{"formula": "Mo3InS3 (0001)", "sg": "P63/m", "case": "4.4 Å film", "xc": "DFT (r2SCAN)", "workfunction [eV]": 4.57}
{"formula": "Nb2WMo8 (100)", "sg": "C2/m", "case": "7.8 Å film", "xc": "DFT-PBEsol", "workfunction [eV]": 3.99}
{"formula": "NiAs-type TiS (11-20)", "case": "4.8 Å film", "xc": "DFT (r2SCAN)", "workfunction [eV]": 3.72}
{"formula": "Co3Ni", "sg": "Pmmn", "case": "(100) surface, 11.9 Å film", "xc": "DFT (r2SCAN)", "workfunction [eV]": 4.95}
{"formula": "TaPtCuZn (110)", "sg": "F-43m", "case": "17.4 Å film", "xc": "r2SCAN+D3(BJ)-ATM+SOC", "workfunction [eV]": 4.72}
{"formula": "CaCu2As2 (100)", "sg": "P4/nmm", "case": "4.1 Å film", "xc": "DFT (r2SCAN)", "workfunction [eV]": 4.19}
{"formula": "MgCu2Zn4 (0001)", "sg": "R-3m", "case": "12.4 Å film", "xc": "WC", "workfunction [eV]": 3.67}
{"formula": "Sc2SbSe (001)", "sg": "Pmmn", "case": "13.8 Å film", "xc": "DFT-PBEsol", "workfunction [eV]": 4.51}